First-principles data

We ran HSE06 on Ca4GaNbO8 in P21/c and found that its calculated band gap is 4.97 eV.

When orthorhombic Pb₆O₄(BO₃)(NO₃) in Pmmn is calculated with HSE06, the calculated band gap is 3.18 eV.

When trigonal La₃MnGa₅O₁₄ in P321 is calculated with HSE06, the calculated band gap is 4.19 eV.

When tetragonal Hf₂Pt₂InSb in I4̄2d is calculated with HSE06, the calculated band gap is 1.18 eV.

We ran r2SCAN on Cu3Au-type Pt₃Sn and found that its calculated band gap is 0.00 eV.

We ran HSE06 on triclinic C₇H₁₇EuO₁₁ in P1̄ and found that its calculated band gap is 3.17 eV.

When monoclinic sodium gallium amide (NaGa(NH₂)₄) in P2₁/c is calculated with HSE06, the calculated band gap is 4.50 eV.

When orthorhombic Tl₂BaPaCl₈ in Pmmm is calculated with HSE06, the calculated band gap is 3.11 eV.

We ran HSE06 on triclinic Pu₂BrCl₈ in P1̄ and found that its calculated band gap is 1.57 eV.

When LiPm2IrO6 in P21/c is calculated with HSE06 (remark: 4f levels left out), the calculated band gap is 1.53 eV.

We ran HSE06 on cubic Rb₃SbSe₃ in P2₁3 and found that its calculated band gap is 3.14 eV.

When monoclinic Sr₂NdPaS₆ in P2₁/c is calculated with HSE06 (remark: 4f levels left out), the calculated band gap is 3.16 eV.

We ran HSE06 on YMn2PaO8 in C2 and found that its calculated band gap is 2.87 eV.

When tetragonal C₁₀H₆Br₄Cl₂CoN₂ in P4̄b2 is calculated with HSE06, the calculated band gap is 4.03 eV.

We ran HSE06 on monoclinic PdN₂F₂ in C2/m and found that its calculated band gap is 3.04 eV.

When tetragonal HfZr₂Au₄Sn₄ in I4̄2m is calculated with HSE06, the calculated band gap is 0.54 eV.